Simulation summary

SiCl2F2 adsorbed on Ni/Si-terminated NiSi(010) (axes b < a < c); rev-vdW-DF2; F-Si bond length of the adsorbed species 1.58 angstrom; longest intra-adsorbate Si-Cl bond length 2.03 angstrom